Simulation summary

TiAsSe$_{4}$ in P2/m was studied in r2SCAN+D3(BJ), where its mean distance from the Se site to its 3 nearest neighbours equals 2.577 Å. Within PBEsol, silicon diselenide in C2/m is found to have a mean distance from the Se site to its 3 nearest neighbours of 2.474 Å.